Computed values

| Formula | System | Functional | ³⁵Cl quadrupole coupling constant [MHz] | Quadrupolar asymmetry parameter η_Q | Atomic spin population (Voronoi partitioning) [electrons] | Local s-channel spin population (PAW-sphere projection) [electrons] | net p-electron spin within the atom's projector augmented-wave sphere [electrons] | d-orbital spin population in the atom's PAW sphere [electrons] |
|---|---|---|---|---|---|---|---|---|
| 4H-silicon carbide | substitutional B impurity at the C site neighboring a substitutional Cl impurity at the C site, 4H polytype, charge +1, spin 1/2, on the hexagonal site of C and the quasi-cubic site of C, about Cs symmetry, nucleus: Cl with 4 Si at 2.24 to 2.49 Å, part of the defect, 2.49 Å from the atom with the most spin | DFT-HSE06 | 12.1 | 0.41 | 0.016 | 0.005 | 0.005 | 0.002 |